Formula	Space group	Method	B0 [GPa]
CoRhZr₂	R-3m, No. 166	PET-OMat-S (machine-learned potential)	150